Task: estimate the transition-state theory on rev-vdW-DF2//r2SCAN+rVV10 result for MoO2Cl2 adsorbed on a full inhibitor layer of butanal (bound by butanal → C4H7O* + ½ H2; 5.9 per nm²) on bare molybdenum(110) (10 Pa gas pressure, 1.54 nm² cell) (remark: not checked against measurements; it binds more strongly between the inhibitors; the adsorbed precursor is ionized, so this holds only at about one per cell; with estimated vibrations).
Answer: log10 of the equilibrium fractional coverage by the intact molecule, ignoring reactions (400 °C) -8.7

Q: What does HSE06 at r2SCAN's lattice give for B on Al's site next to interstitial H in wurtzite AlN [P63mc] (charge +1, Cs symmetry, local vibrational mode: the 3rd highest of 3)?
A: The harmonic wavenumber is 990 cm-1.

Q: What does ωB97M-V//ωB97X-D3(BJ) give for the gas-phase dissociation BHEt⁻ → BEt + H⁻ (remark: not checked against measurements; a ground state's spin is unsure)?
A: The dissociation energy at 0 K is 2.54 eV.

Task: estimate the PBEsol result for the band of the Si-O stretch of OH bonded to Si (mixed with the bend of OH bonded to Si; motion of the slab's own bonds; 3 modes per cell) at the reacting site before the step Hf-O-H* + ZrCl4 → Hf-O-ZrCl3* + HCl (earlier: HfCl4 binds at O-H and loses Cl as HCl, then H2O replaces the grafted group's Cl with OH, releasing HCl (three times)) on α-cristobalite SiO2(101) surface with 4.9 single silanol groups per nm² (1.6 nm² supercell).
Answer: mean length of the stretching bonds 1.628 Å

Task: estimate the r2SCAN+rVV10 result for pyrrole adsorbed on W(110), with half a layer of O in threefold hollows (2×1) (molecularly adsorbed at 0.88 per nm²) (remark: not checked against measurements).
Answer: adsorption energy (negative if bound) -0.96 eV

Task: estimate the HSE06 on r2SCAN+rVV10 geometries result for a free-standing (11-20) film of 8 cation layers cut from hexagonal (P-3m1) La2O3 (orientation given in the axes of a 3.9 × 3.9 × 6.1 Å cell, both faces clean) (remark: this method missed its lab check; the k-mesh can miss a band edge).
Answer: ionisation energy (from the bulk band edge, mean of both faces) 4.94 eV

Task: estimate the LAK on r2SCAN geometries result for an O atom (bonded to 1 Ga and 3 Zn at 1.83 to 2.06 Å) in amorphous ternary oxide containing gallium and zinc in a mole ratio of 1 to 5 (pristine, quenched model 2) (remark: such values missed their lab check; a learned potential made the glass).
Answer: quadrupole coupling C_Q of ¹⁷O -2.71 MHz

Task: estimate the transition-state theory on optB88-vdW//r2SCAN+rVV10 result for the reaction [C5H7O2]* + Mo(MeCp)(CO)2(NO) → [C5H7O2]Mo(MeCp)(CO)(NO)* + CO (Mo(MeCp)(CO)2(NO) = dicarbonyl(methylcyclopentadienyl)(nitrosyl)molybdenum) at a full inhibitor layer of acetylacetone (enol) (bound by Hacac + NH2* → C5H7O2* + NH3; 3.4 per nm²), less one molecule per cell, on amorphous Si3N4 surface with 4.3 NH2 nm⁻² and 4.3 NH nm⁻² (10 Pa gas pressure, 1.16 nm² cell) (remark: not checked against measurements; an unconfirmed saddle; its edge-sharing tetrahedra may be unusually reactive; one patch of a glass that a learned potential made; the slab has a lower form; with estimated vibrations).
Answer: log10 of the net rate per site in s⁻¹, ignoring competing reactions (150 °C) -9.5, log10 of the net rate per site in s⁻¹, ignoring competing reactions (250 °C) -7.9 and log10 of the net rate per site in s⁻¹, ignoring competing reactions (350 °C) -6.8

Task: estimate the ωB97X-D3(BJ) result for gaseous TiCpCl (name: chloro(cyclopentadienyl)titanium).
Answer: zero-point energy 2.318 eV

Task: estimate the r2SCAN on r2SCAN+rVV10 geometries result for an F atom (bonded to Mo, and to In of the surface; one of 2 alike) of intact adsorbed MoF6 on InGaZnO4 (amorphous, 6.9 surface OH per nm²) (adsorbed at a surface density of 0.86 × 10¹⁴ per cm²) (remark: one small patch, and a learned potential made the glass; the surface is metastable, as it has a lower form; at best metastable, as a reacted form is lower; a bond of the surface opens).
Answer: Bader charge of F (ground state) -0.70 e, Bader charge of F (with the core hole, counting its charge) -0.02 e, adsorbate's gain of Bader electrons with the core hole (which overstates the charge transfer) 0.20 and range of the initial-state F 1s shifts over the like atoms (highest less lowest) 0.26 eV

Task: estimate the binary-encounter-Bethe (BEB) theory on Hartree-Fock orbitals with an ωB97M-V threshold result for gaseous BHF (name: fluorohydridoboron) (remark: not checked against measurements).
Answer: electron-impact ionization rate coefficient (Maxwellian electrons, kT = 2 eV) 1.1e-16 m³/s, electron-impact ionization rate coefficient (Maxwellian electrons, kT = 3 eV) 7.2e-16 m³/s, electron-impact ionization rate coefficient (Maxwellian electrons, kT = 5 eV) 4e-15 m³/s and electron-impact ionization rate coefficient (Maxwellian electrons, kT = 10 eV) 2e-14 m³/s

Task: estimate the RPBE//rev-vdW-DF2 result for the reaction Ru(CH2CHCHCH2)(PhEt)(g) + 4 NH3(g) → Ru(s) + PhEt(g) + 4 HCN(g) + 7 H2(g) (PhEt: ethylbenzene) (remark: this method missed its lab check, putting depositions too far uphill).
Answer: electronic reaction energy 6.66 eV, reaction free energy with each gas at 1 bar (200 °C) 0.51 eV, reaction free energy with each gas at 1 bar (300 °C) -0.45 eV and reaction free energy with each gas at 1 bar (400 °C) -1.42 eV

Task: estimate the r2SCAN+rVV10//rev-vdW-DF2 result for the elementary step SiCl2N(C(CH3)(NCH3))(CH3)* → SiClN(C(CH3)(NCH3))(CH3)* + Cl* on the nickel-terminated (100) surface of δ-Ni2Si (lattice parameters b < a < c) (remark: the same calculation in rev-vdW-DF2 missed its lab check).
Answer: activation barrier from the adsorbed reactant 0.15 eV

Q: What does a mean-field microkinetic model on optB88-vdW//rev-vdW-DF2 (worse than guessing on published processes) give for plasma-free ALD of Ir metal on Ir(211) by successive pulses of Ir(CH2CHCH2)3, O3 and H2 (doses: 10 Pa for 2 s then 100 Pa for 10 s then 100 Pa for 10 s, with 5 s purges) (remark: this model missed its lab check; every site acts as a step edge in the model; the precursor already loosens a ligand as it lands; the model has no sink for the precursor's carbon, so any that stays limits growth; unlimited, CVD-like growth from an endless supply of gas, with solid C favoured; the outcome rests on a by-product's vapour pressure, which is very unsure)?
A: The net Ir growth per cycle (400 °C) is 44 atoms/nm².

Q: What does transition-state theory on r2SCAN+rVV10 give for the reaction Hf(OtBu)4 → Hf(OtBu)3* + OtBu* (Hf(OtBu)4 = tetrakis(tert-butoxo)hafnium) on clean C54-TiSi2(001) (10 Pa gas pressure, 1.57 nm² cell) (remark: this method missed its lab check on sticking probabilities; the saddle may be that of another motion; the slab has a lower form)?
A: The log10 of the prefactor of the reaction from the adsorbed state in s⁻¹ (250 °C) is 13.7 and the log10 of the rate constant of the reaction from the adsorbed state in s⁻¹ (250 °C) is 5.9.

Task: estimate the r2SCAN result for NiAl (CsCl-type) Σ9[1-10](221) STGB with Si on Ni sites (GB solute coverage = 4.06 atoms nm⁻²) (remark: a lower structure may exist).
Answer: shortest Si-Ni distance 2.31 Å, shortest Si-Al distance 2.53 Å, Bader charge of the Si solute -1.20 e and expansion normal to the boundary, relative to the clean one 0.19 Å